Within r2SCAN on HSE06 geometries, indium on the hafnium site complexed with fluorine on the oxygen site in monoclinic HfO2 (P21/c, no. 14) (charge -1, spin 1/2, on the O site with 3 Hf at a mean 2.08 Å, about C1 symmetry, nucleus: O with 3 Hf at 2.10 to 2.16 Å and 1 In at 2.33 Å, 2.33 Å from the atom with the most spin) (remark: this charge is never the stable one; in a test radical the isotropic part was over 25% off the all-electron value) is found to have a ¹⁷O hyperfine coupling (Axx + Ayy + Azz)/3 of -107 MHz and an axial component of the ¹⁷O hyperfine tensor, (A∥ − A_iso)/2 of -5.70 MHz.
Within PBEsol on HSE06 geometries, rhodium on the aluminum site in α-Al2O3 (charge -3, spin 1/2, about C1 symmetry, nucleus: O with 3 Al at 1.77 to 1.87 Å and 1 Rh at 2.06 Å, 2.06 Å from the atom with the most spin) (remark: this charge is never the stable one) is found to have a ¹⁷O hyperfine coupling (Axx + Ayy + Azz)/3 of -2.04 MHz, an axial component of the ¹⁷O hyperfine tensor, (A∥ − A_iso)/2 of -4.80 MHz, a ¹⁷O quadrupolar coupling constant CQ of -1.46 MHz and a net spin within the atom's Voronoi cell of 0.033 electrons.
Within r2SCAN on HSE06 geometries, Ba on Zr's site in monoclinic ZrO2 (P21/c) (charge -1, spin 1/2, about C1 symmetry, nucleus: O with 1 O at 2.05 Å and 4 Zr at 2.14 to 2.74 Å, with the most spin) (remark: this charge is never the stable one; in a test radical the isotropic part was over 25% off the all-electron value) is found to have a ¹⁷O hyperfine coupling (Axx + Ayy + Azz)/3 of -109 MHz and an axial component of the ¹⁷O hyperfine tensor, (A∥ − A_iso)/2 of -81.5 MHz.
Platinum on the hafnium site in HfZrO4 (Pc, no. 7) (polar orthorhombic phase, Hf and Zr in alternate (001) planes, charge -1, spin 1/2, about C1 symmetry, nucleus: O with 2 Zr at 2.06 to 2.16 Å and 1 Hf at 2.10 Å, 2.63 Å from the atom with the most spin) was studied in r2SCAN on HSE06 geometries (remark: in a test radical the isotropic part was over 25% off the all-electron value), where its ¹⁷O hyperfine coupling (Axx + Ayy + Azz)/3 equals -28.5 MHz and its axial component of the ¹⁷O hyperfine tensor, (A∥ − A_iso)/2 equals -7.34 MHz.